Computed values

Formula; System; Functional; Remark; Energy of the transition state less that on the clean surface, both relative to the gas [eV]
transfer of one hydrogen atom from CH₃OH* to the surface, leaving CH₂OH*, on Ru(0001) initially covered with 1.3 EtCp groups/nm²; lateral cell area: 1.59 nm²; rev-vdW-DF2; "this method missed its lab check on clean surfaces' barriers; the clean surface's cell may differ in width"; 0.19